Task: estimate the r²SCAN+rVV10 result for KAl3SnP4 (P3m1).
Answer: maximum directional lattice thermal conductivity at 300 K from the Boltzmann transport equation with r2SCAN 15.70 W/(m·K)

Task: estimate the r2SCAN meta-GGA result for orthorhombic WO2 (Pnma) (temperature: 300).
Answer: maximum directional lattice thermal conductivity at 300 K from the Boltzmann transport equation with r2SCAN 30.78 W/(m·K), r2SCAN-BTE orientationally averaged lattice thermal conductivity at 300 K in the isotopically pure limit 26.83 W/(m·K), four-phonon contribution to the total scattering rate of heat-carrying phonons at 300 K (BTE, r2SCAN) 1.3 %, mean free path above which phonons carry half of the heat at 300 K (Boltzmann transport, r²SCAN) 148.7 nm, a-axis lattice thermal conductivity at 300 K (r2SCAN, phonon BTE) 30.78 W/(m·K) and phonon thermal conductivity along b at 300 K from r²SCAN Boltzmann transport calculations 27.34 W/(m·K)

Task: estimate the r²SCAN+rVV10 result for Zr2Co2SnTe (P-4m2) (temperature: 300, grain: 50).
Answer: maximum directional lattice thermal conductivity at 300 K from the Boltzmann transport equation with r2SCAN 20.82 W/(m·K), r2SCAN-BTE orientationally averaged lattice thermal conductivity at 300 K in the isotopically pure limit 22.07 W/(m·K), four-phonon contribution to the total scattering rate of heat-carrying phonons at 300 K (BTE, r2SCAN) 4.3 %, mean free path above which phonons carry half of the heat at 300 K (Boltzmann transport, r²SCAN) 38.5 nm, a-axis lattice thermal conductivity at 300 K (r2SCAN, phonon BTE) 20.36 W/(m·K) and phonon thermal conductivity along b at 300 K from r²SCAN Boltzmann transport calculations 20.36 W/(m·K)

Task: estimate the r2SCAN meta-GGA result for Ag2SiO3 (P21/c) (temperature: 300).
Answer: maximum directional lattice thermal conductivity at 300 K from the Boltzmann transport equation with r2SCAN 1.24 W/(m·K), r2SCAN-BTE orientationally averaged lattice thermal conductivity at 300 K in the isotopically pure limit 1.00 W/(m·K), four-phonon contribution to the total scattering rate of heat-carrying phonons at 300 K (BTE, r2SCAN) 13.7 %, mean free path above which phonons carry half of the heat at 300 K (Boltzmann transport, r²SCAN) 8.5 nm, a-axis lattice thermal conductivity at 300 K (r2SCAN, phonon BTE) 0.71 W/(m·K) and phonon thermal conductivity along b at 300 K from r²SCAN Boltzmann transport calculations 1.04 W/(m·K)

Q: What does r²SCAN+rVV10 give for MgBeTe2 (I-42d) (temperature: 300)?
A: The maximum directional lattice thermal conductivity at 300 K from the Boltzmann transport equation with r2SCAN is 15.99 W/(m·K), the r2SCAN-BTE orientationally averaged lattice thermal conductivity at 300 K in the isotopically pure limit is 17.49 W/(m·K), the four-phonon contribution to the total scattering rate of heat-carrying phonons at 300 K (BTE, r2SCAN) is 13.7 %, the mean free path above which phonons carry half of the heat at 300 K (Boltzmann transport, r²SCAN) is 92.1 nm, the a-axis lattice thermal conductivity at 300 K (r2SCAN, phonon BTE) is 15.99 W/(m·K) and the phonon thermal conductivity along b at 300 K from r²SCAN Boltzmann transport calculations is 15.99 W/(m·K).

Task: estimate the r²SCAN+rVV10 result for ordered Mg0.5Cd0.5Sb2 (F222) (temperature: 300).
Answer: maximum directional lattice thermal conductivity at 300 K from the Boltzmann transport equation with r2SCAN 2.90 W/(m·K), r2SCAN-BTE orientationally averaged lattice thermal conductivity at 300 K in the isotopically pure limit 2.39 W/(m·K), four-phonon contribution to the total scattering rate of heat-carrying phonons at 300 K (BTE, r2SCAN) 13.9 %, mean free path above which phonons carry half of the heat at 300 K (Boltzmann transport, r²SCAN) 48.8 nm, a-axis lattice thermal conductivity at 300 K (r2SCAN, phonon BTE) 1.71 W/(m·K) and phonon thermal conductivity along b at 300 K from r²SCAN Boltzmann transport calculations 2.49 W/(m·K)

Q: What does r2SCAN meta-GGA give for CdIr2Se4 (Fd-3m) (temperature: 300)?
A: The maximum directional lattice thermal conductivity at 300 K from the Boltzmann transport equation with r2SCAN is 15.24 W/(m·K), the r2SCAN-BTE orientationally averaged lattice thermal conductivity at 300 K in the isotopically pure limit is 15.63 W/(m·K), the four-phonon contribution to the total scattering rate of heat-carrying phonons at 300 K (BTE, r2SCAN) is 6.3 %, the mean free path above which phonons carry half of the heat at 300 K (Boltzmann transport, r²SCAN) is 169.3 nm, the a-axis lattice thermal conductivity at 300 K (r2SCAN, phonon BTE) is 15.24 W/(m·K) and the phonon thermal conductivity along b at 300 K from r²SCAN Boltzmann transport calculations is 15.24 W/(m·K).

Q: What does r²SCAN+rVV10 give for CuBe2AlTe4 (I-4) (temperature: 300)?
A: The maximum directional lattice thermal conductivity at 300 K from the Boltzmann transport equation with r2SCAN is 20.12 W/(m·K), the r2SCAN-BTE orientationally averaged lattice thermal conductivity at 300 K in the isotopically pure limit is 20.60 W/(m·K), the four-phonon contribution to the total scattering rate of heat-carrying phonons at 300 K (BTE, r2SCAN) is 9.9 %, the mean free path above which phonons carry half of the heat at 300 K (Boltzmann transport, r²SCAN) is 227.2 nm, the a-axis lattice thermal conductivity at 300 K (r2SCAN, phonon BTE) is 20.12 W/(m·K) and the phonon thermal conductivity along b at 300 K from r²SCAN Boltzmann transport calculations is 20.12 W/(m·K).

Experimentally, TlInTe2 (I4/mcm) has a thermal conductivity of 0.5 W/(m K) (TlSe type).
Task: estimate the r²SCAN+rVV10 result for TlSe-type TlInTe2 (temperature: 300).
Answer: maximum directional lattice thermal conductivity at 300 K from the Boltzmann transport equation with r2SCAN 1.01 W/(m·K), r2SCAN-BTE orientationally averaged lattice thermal conductivity at 300 K in the isotopically pure limit 0.54 W/(m·K), four-phonon contribution to the total scattering rate of heat-carrying phonons at 300 K (BTE, r2SCAN) 29.3 %, mean free path above which phonons carry half of the heat at 300 K (Boltzmann transport, r²SCAN) 3.8 nm, a-axis lattice thermal conductivity at 300 K (r2SCAN, phonon BTE) 0.31 W/(m·K) and phonon thermal conductivity along b at 300 K from r²SCAN Boltzmann transport calculations 0.31 W/(m·K)

Task: estimate the r2SCAN meta-GGA result for HfSnO4 (P21212).
Answer: maximum directional lattice thermal conductivity at 300 K from the Boltzmann transport equation with r2SCAN 14.88 W/(m·K)

Task: estimate the r2SCAN meta-GGA result for Zn2AuInTe4 (I-42m) (temperature: 300).
Answer: maximum directional lattice thermal conductivity at 300 K from the Boltzmann transport equation with r2SCAN 1.13 W/(m·K), r2SCAN-BTE orientationally averaged lattice thermal conductivity at 300 K in the isotopically pure limit 1.04 W/(m·K), four-phonon contribution to the total scattering rate of heat-carrying phonons at 300 K (BTE, r2SCAN) 30.6 %, mean free path above which phonons carry half of the heat at 300 K (Boltzmann transport, r²SCAN) 15.0 nm, a-axis lattice thermal conductivity at 300 K (r2SCAN, phonon BTE) 1.13 W/(m·K) and phonon thermal conductivity along b at 300 K from r²SCAN Boltzmann transport calculations 1.13 W/(m·K)

Q: What does r2SCAN meta-GGA give for LiLuPt3Be13 (P3m1) (temperature: 300)?
A: The maximum directional lattice thermal conductivity at 300 K from the Boltzmann transport equation with r2SCAN is 6.61 W/(m·K), the r2SCAN-BTE orientationally averaged lattice thermal conductivity at 300 K in the isotopically pure limit is 5.82 W/(m·K), the four-phonon contribution to the total scattering rate of heat-carrying phonons at 300 K (BTE, r2SCAN) is 4.6 %, the mean free path above which phonons carry half of the heat at 300 K (Boltzmann transport, r²SCAN) is 63.7 nm, the a-axis lattice thermal conductivity at 300 K (r2SCAN, phonon BTE) is 6.61 W/(m·K) and the phonon thermal conductivity along b at 300 K from r²SCAN Boltzmann transport calculations is 6.61 W/(m·K).

Task: estimate the r2SCAN meta-GGA result for Al4GeO8 (C2/m).
Answer: maximum directional lattice thermal conductivity at 300 K from the Boltzmann transport equation with r2SCAN 41.28 W/(m·K)

Q: What does r2SCAN meta-GGA give for NaLaFe6Pt2Sb24 (R-3) (temperature: 300)?
A: The maximum directional lattice thermal conductivity at 300 K from the Boltzmann transport equation with r2SCAN is 3.16 W/(m·K), the r2SCAN-BTE orientationally averaged lattice thermal conductivity at 300 K in the isotopically pure limit is 3.15 W/(m·K), the four-phonon contribution to the total scattering rate of heat-carrying phonons at 300 K (BTE, r2SCAN) is 11.0 %, the mean free path above which phonons carry half of the heat at 300 K (Boltzmann transport, r²SCAN) is 78.9 nm, the a-axis lattice thermal conductivity at 300 K (r2SCAN, phonon BTE) is 3.12 W/(m·K) and the phonon thermal conductivity along b at 300 K from r²SCAN Boltzmann transport calculations is 3.12 W/(m·K).

Task: estimate the r2SCAN meta-GGA result for ZnGa2GeN4 (I-42m) (temperature: 300, grain: 20).
Answer: maximum directional lattice thermal conductivity at 300 K from the Boltzmann transport equation with r2SCAN 91.99 W/(m·K), r2SCAN-BTE orientationally averaged lattice thermal conductivity at 300 K in the isotopically pure limit 98.09 W/(m·K), four-phonon contribution to the total scattering rate of heat-carrying phonons at 300 K (BTE, r2SCAN) 3.4 %, mean free path above which phonons carry half of the heat at 300 K (Boltzmann transport, r²SCAN) 354.2 nm, a-axis lattice thermal conductivity at 300 K (r2SCAN, phonon BTE) 86.92 W/(m·K) and phonon thermal conductivity along b at 300 K from r²SCAN Boltzmann transport calculations 86.92 W/(m·K)

In the lab, CuAlO2 (delafossite, R-3m) shows a thermal conductivity of 3.5 W/(m K) (298 K).
Q: What does r2SCAN meta-GGA give for 2H-CuAlO2 (temperature: 300, grain: 20)?
A: The maximum directional lattice thermal conductivity at 300 K from the Boltzmann transport equation with r2SCAN is 78.87 W/(m·K), the r2SCAN-BTE orientationally averaged lattice thermal conductivity at 300 K in the isotopically pure limit is 64.14 W/(m·K), the four-phonon contribution to the total scattering rate of heat-carrying phonons at 300 K (BTE, r2SCAN) is 7.9 %, the mean free path above which phonons carry half of the heat at 300 K (Boltzmann transport, r²SCAN) is 74.2 nm, the a-axis lattice thermal conductivity at 300 K (r2SCAN, phonon BTE) is 55.28 W/(m·K) and the phonon thermal conductivity along b at 300 K from r²SCAN Boltzmann transport calculations is 55.28 W/(m·K).

Q: What does r2SCAN meta-GGA give for CaTiAu2Sn2 (I-42d) (temperature: 300)?
A: The maximum directional lattice thermal conductivity at 300 K from the Boltzmann transport equation with r2SCAN is 4.80 W/(m·K), the r2SCAN-BTE orientationally averaged lattice thermal conductivity at 300 K in the isotopically pure limit is 4.78 W/(m·K), the four-phonon contribution to the total scattering rate of heat-carrying phonons at 300 K (BTE, r2SCAN) is 6.0 %, the mean free path above which phonons carry half of the heat at 300 K (Boltzmann transport, r²SCAN) is 83.9 nm, the a-axis lattice thermal conductivity at 300 K (r2SCAN, phonon BTE) is 4.69 W/(m·K) and the phonon thermal conductivity along b at 300 K from r²SCAN Boltzmann transport calculations is 4.69 W/(m·K).

Task: estimate the r2SCAN meta-GGA result for ZnPt2O5 (Cc).
Answer: maximum directional lattice thermal conductivity at 300 K from the Boltzmann transport equation with r2SCAN 14.66 W/(m·K)

Task: estimate the r²SCAN+rVV10 result for ordered W0.5Mo0.5Te2 (Pmma) (temperature: 300).
Answer: maximum directional lattice thermal conductivity at 300 K from the Boltzmann transport equation with r2SCAN 24.13 W/(m·K), r2SCAN-BTE orientationally averaged lattice thermal conductivity at 300 K in the isotopically pure limit 16.82 W/(m·K), four-phonon contribution to the total scattering rate of heat-carrying phonons at 300 K (BTE, r2SCAN) 2.8 %, mean free path above which phonons carry half of the heat at 300 K (Boltzmann transport, r²SCAN) 139.1 nm, a-axis lattice thermal conductivity at 300 K (r2SCAN, phonon BTE) 2.53 W/(m·K) and phonon thermal conductivity along b at 300 K from r²SCAN Boltzmann transport calculations 24.13 W/(m·K)

Q: What does r²SCAN+rVV10 give for ordered Mg0.25Cd0.25Zn0.5Se (I-42m)?
A: The maximum directional lattice thermal conductivity at 300 K from the Boltzmann transport equation with r2SCAN is 7.31 W/(m·K).

Q: What does r²SCAN+rVV10 give for SrBeI4 (I41/a)?
A: The maximum directional lattice thermal conductivity at 300 K from the Boltzmann transport equation with r2SCAN is 0.84 W/(m·K).

Task: estimate the r2SCAN meta-GGA result for PtSe (P42/mmc).
Answer: maximum directional lattice thermal conductivity at 300 K from the Boltzmann transport equation with r2SCAN 39.62 W/(m·K)

Q: What does r2SCAN meta-GGA give for LiSiBO4 (I-4) (temperature: 300)?
A: The maximum directional lattice thermal conductivity at 300 K from the Boltzmann transport equation with r2SCAN is 28.30 W/(m·K), the r2SCAN-BTE orientationally averaged lattice thermal conductivity at 300 K in the isotopically pure limit is 28.63 W/(m·K), the four-phonon contribution to the total scattering rate of heat-carrying phonons at 300 K (BTE, r2SCAN) is 5.8 %, the mean free path above which phonons carry half of the heat at 300 K (Boltzmann transport, r²SCAN) is 43.4 nm, the a-axis lattice thermal conductivity at 300 K (r2SCAN, phonon BTE) is 28.30 W/(m·K) and the phonon thermal conductivity along b at 300 K from r²SCAN Boltzmann transport calculations is 28.30 W/(m·K).

Q: What does r2SCAN meta-GGA give for BaHgGeTe4 (Ama2) (temperature: 300)?
A: The maximum directional lattice thermal conductivity at 300 K from the Boltzmann transport equation with r2SCAN is 0.51 W/(m·K), the r2SCAN-BTE orientationally averaged lattice thermal conductivity at 300 K in the isotopically pure limit is 0.47 W/(m·K), the four-phonon contribution to the total scattering rate of heat-carrying phonons at 300 K (BTE, r2SCAN) is 16.6 %, the mean free path above which phonons carry half of the heat at 300 K (Boltzmann transport, r²SCAN) is 27.6 nm, the a-axis lattice thermal conductivity at 300 K (r2SCAN, phonon BTE) is 0.38 W/(m·K) and the phonon thermal conductivity along b at 300 K from r²SCAN Boltzmann transport calculations is 0.50 W/(m·K).

Q: What does r2SCAN meta-GGA give for NaInSn3Ge2 (P21212) (temperature: 300)?
A: The maximum directional lattice thermal conductivity at 300 K from the Boltzmann transport equation with r2SCAN is 1.93 W/(m·K), the r2SCAN-BTE orientationally averaged lattice thermal conductivity at 300 K in the isotopically pure limit is 1.66 W/(m·K), the four-phonon contribution to the total scattering rate of heat-carrying phonons at 300 K (BTE, r2SCAN) is 11.5 %, the mean free path above which phonons carry half of the heat at 300 K (Boltzmann transport, r²SCAN) is 85.3 nm, the a-axis lattice thermal conductivity at 300 K (r2SCAN, phonon BTE) is 1.64 W/(m·K) and the phonon thermal conductivity along b at 300 K from r²SCAN Boltzmann transport calculations is 1.93 W/(m·K).

Task: estimate the r2SCAN meta-GGA result for ordered Cd0.5Zn0.5Se (P-4m2) (temperature: 300).
Answer: maximum directional lattice thermal conductivity at 300 K from the Boltzmann transport equation with r2SCAN 7.23 W/(m·K), r2SCAN-BTE orientationally averaged lattice thermal conductivity at 300 K in the isotopically pure limit 7.18 W/(m·K), four-phonon contribution to the total scattering rate of heat-carrying phonons at 300 K (BTE, r2SCAN) 17.8 %, mean free path above which phonons carry half of the heat at 300 K (Boltzmann transport, r²SCAN) 116.1 nm, a-axis lattice thermal conductivity at 300 K (r2SCAN, phonon BTE) 7.23 W/(m·K) and phonon thermal conductivity along b at 300 K from r²SCAN Boltzmann transport calculations 7.23 W/(m·K)

Q: What does r²SCAN+rVV10 give for Sn2TeSe (P21/m) (temperature: 300)?
A: The maximum directional lattice thermal conductivity at 300 K from the Boltzmann transport equation with r2SCAN is 1.97 W/(m·K), the r2SCAN-BTE orientationally averaged lattice thermal conductivity at 300 K in the isotopically pure limit is 1.18 W/(m·K), the four-phonon contribution to the total scattering rate of heat-carrying phonons at 300 K (BTE, r2SCAN) is 16.7 %, the mean free path above which phonons carry half of the heat at 300 K (Boltzmann transport, r²SCAN) is 7.9 nm, the a-axis lattice thermal conductivity at 300 K (r2SCAN, phonon BTE) is 0.52 W/(m·K) and the phonon thermal conductivity along b at 300 K from r²SCAN Boltzmann transport calculations is 1.97 W/(m·K).

Task: estimate the r2SCAN meta-GGA result for MgAs2O6 (P-31m) (temperature: 300).
Answer: maximum directional lattice thermal conductivity at 300 K from the Boltzmann transport equation with r2SCAN 24.73 W/(m·K), r2SCAN-BTE orientationally averaged lattice thermal conductivity at 300 K in the isotopically pure limit 19.79 W/(m·K), four-phonon contribution to the total scattering rate of heat-carrying phonons at 300 K (BTE, r2SCAN) 4.1 %, mean free path above which phonons carry half of the heat at 300 K (Boltzmann transport, r²SCAN) 45.6 nm, a-axis lattice thermal conductivity at 300 K (r2SCAN, phonon BTE) 24.73 W/(m·K) and phonon thermal conductivity along b at 300 K from r²SCAN Boltzmann transport calculations 24.73 W/(m·K)

Q: What does r2SCAN meta-GGA give for ordered Ga0.25Al0.75N (P63mc) (temperature: 300)?
A: The maximum directional lattice thermal conductivity at 300 K from the Boltzmann transport equation with r2SCAN is 132.45 W/(m·K), the r2SCAN-BTE orientationally averaged lattice thermal conductivity at 300 K in the isotopically pure limit is 134.26 W/(m·K), the four-phonon contribution to the total scattering rate of heat-carrying phonons at 300 K (BTE, r2SCAN) is 1.7 %, the mean free path above which phonons carry half of the heat at 300 K (Boltzmann transport, r²SCAN) is 527.7 nm, the a-axis lattice thermal conductivity at 300 K (r2SCAN, phonon BTE) is 127.22 W/(m·K) and the phonon thermal conductivity along b at 300 K from r²SCAN Boltzmann transport calculations is 127.22 W/(m·K).

Q: What does r2SCAN meta-GGA give for LuCl (P-6m2) (temperature: 300) (remark: without scattering by electrons; metallic, and in good metals electrons carry most of the heat; the lattice part leaves out scattering by electrons, so may be too high)?
A: The maximum directional lattice thermal conductivity at 300 K from the Boltzmann transport equation with r2SCAN is 4.02 W/(m·K), the r2SCAN-BTE orientationally averaged lattice thermal conductivity at 300 K in the isotopically pure limit is 3.28 W/(m·K), the a-axis lattice thermal conductivity at 300 K (r2SCAN, phonon BTE) is 4.02 W/(m·K), the phonon thermal conductivity along b at 300 K from r²SCAN Boltzmann transport calculations is 4.02 W/(m·K) and the phonon thermal conductivity along the c axis at 300 K from r2SCAN Boltzmann transport calculations is 1.75 W/(m·K).

Task: estimate the r²SCAN+rVV10 result for ordered In0.25Ga0.75Sb (P-43m).
Answer: maximum directional lattice thermal conductivity at 300 K from the Boltzmann transport equation with r2SCAN 17.40 W/(m·K)

Task: estimate the r2SCAN meta-GGA result for Y2VO4(AsO4) (I-4m2).
Answer: maximum directional lattice thermal conductivity at 300 K from the Boltzmann transport equation with r2SCAN 11.84 W/(m·K)